First-principles data

We ran r²SCAN+rVV10 with HSE06 band edges on Fm-3m Pt(110) on R-3m CuAlO2(01-12) (remark: this method failed a lab check: a barrier's change between two metals on one substrate) and found that its Schottky barrier height for electrons is 1.91 eV and its Schottky barrier height for holes is 1.59 eV. We ran r²SCAN+rVV10 with HSE06 band edges on Ir(001) on HfSiO4(100) (zircon structure) and found that its Schottky barrier height for electrons is 3.13 eV. We ran r²SCAN+rVV10 with HSE06 band edges on cubic BaSnO₃(110) with a fcc Au(110) overlayer, fit 2 (remark: this method failed a lab check: a barrier's change between two metals on one substrate) and found that its Schottky barrier height for electrons is 0.219 eV and its Schottky barrier height for holes is 2.37 eV. We ran r²SCAN+rVV10 with HSE06 band edges on hexagonal GaN(0001)B with a hexagonal TaS₂(0001) overlayer, fit 3 (remark: this method failed a lab check: a barrier's change between two metals on one substrate) and found that its Schottky barrier height for electrons is 2.77 eV and its Schottky barrier height for holes is 0.428 eV. We ran r²SCAN+rVV10 with HSE06 band edges on hexagonal AlN(0001)A with a hexagonal ZrB₂(0001) overlayer (remark: this method failed a lab check: a barrier's change between two metals on one substrate) and found that its Schottky barrier height for electrons is 2.84 eV and its Schottky barrier height for holes is 2.81 eV. When Pt(111) deposited on NaTaO₃(120) is calculated with r²SCAN+rVV10 with HSE06 band edges, the Schottky barrier height for electrons is 1.18 eV. We ran r²SCAN+rVV10 with HSE06 band edges on P21/m ZrTe3(001) on F-43m GaAs(100), fit 2 (remark: this method failed a lab check: a barrier's change between two metals on one substrate) and found that its Schottky barrier height for electrons is 1.36 eV and its Schottky barrier height for holes is -0.0557 eV. When 1L α-In₂Se₃ (tetrahedral In down)/Ca₂N is calculated with r²SCAN+rVV10 with HSE06 band edges (remark: the sheet didn't stay whole; this method failed a lab check: a barrier's change between two contacts, against spectra), the Schottky barrier height for electrons is 0.632 eV and the Schottky barrier height for holes is 0.906 eV. When Pm-3m FeCo(110) on F-43m BP(110) is calculated with r²SCAN+rVV10 with HSE06 band edges (remark: this method failed a lab check: a barrier's change between two metals on one substrate), the Schottky barrier height for electrons is 1.12 eV and the Schottky barrier height for holes is 0.834 eV. When cubic AlSb(111)B with a hexagonal Zr₃Al₃C₅(0001) overlayer is calculated with r²SCAN+rVV10 with HSE06 band edges (remark: this method failed a lab check: a barrier's change between two metals on one substrate), the Schottky barrier height for electrons is 0.799 eV and the Schottky barrier height for holes is 0.755 eV. When tetragonal AgInS₂(101) with a body-centered tetragonal In(101) overlayer is calculated with r²SCAN+rVV10 with HSE06 band edges (remark: this method failed a lab check: a barrier's change between two metals on one substrate), the Schottky barrier height for electrons is 0.169 eV and the Schottky barrier height for holes is 1.28 eV. We ran r²SCAN+rVV10 with HSE06 band edges on cubic CdF₂(110) with a tetragonal TaAs(103) overlayer, fit 3 (remark: this method failed a lab check: a barrier's change between two metals on one substrate) and found that its Schottky barrier height for electrons is 0.195 eV and its Schottky barrier height for holes is 5.03 eV. We ran r²SCAN+rVV10 with HSE06 band edges on 1L WSi₂N₄/VN(100) (remark: this method failed a lab check: a barrier's change between two contacts, against spectra) and found that its Schottky barrier height for electrons is 0.685 eV and its Schottky barrier height for holes is 2.01 eV. We ran r²SCAN+rVV10 with HSE06 band edges on I41md NbP(101) on Fd-3m Ge(111), fit 3 (remark: this method failed a lab check: a barrier's change between two metals on one substrate) and found that its Schottky barrier height for electrons is 0.641 eV and its Schottky barrier height for holes is 0.0304 eV. When P63/mmc V2AlC(10-10) on P42/mnm GeO2(100) is calculated with r²SCAN+rVV10 with HSE06 band edges (remark: this method failed a lab check: a barrier's change between two metals on one substrate), the Schottky barrier height for electrons is -0.0632 eV and the Schottky barrier height for holes is 3.81 eV. When 1L GaSe/Cu(111) is calculated with r²SCAN+rVV10 with HSE06 band edges (remark: this method failed a lab check: a barrier's change between two contacts, against spectra), the Schottky barrier height for electrons is 0.687 eV and the Schottky barrier height for holes is 2.30 eV.